When interstitial O near the interface of amorphous HfO2 on amorphous In3GaZn2O8 (1.8 Å into the amorphous In3GaZn2O8 from interface 1, bonded to 1 Hf + 1 In + 1 O at charge +2, bonded to 2 Hf + 1 Zn at charge -2) is calculated with DFT-r2SCAN (remark: one site in one model; a metastable level in HSE06; the glass itself may hold the carrier; its depth differs with its charge; the same calculation in HSE06 missed its lab check), the (0/-1) charge transition level above the VBM of amorphous In₃GaZn₂O₈ is 0.81 eV and the (-1/-2) charge transition level above the VBM of amorphous In₃GaZn₂O₈ is 0.44 eV.